DFT results

According to r2SCAN meta-GGA, fluorine at the symmetric [-111] tilt boundary Σ7 (321) of fcc copper (substituted for Cu, areal solute concentration 1.05 atoms/nm²) has a d_min(F-Cu) of 2.11 Å, a Bader-analysis charge state of the fluorine solute (negative = electrons gained) of -0.77 e and a GB expansion along the plane normal, referenced to the clean GB of -0.02 Å.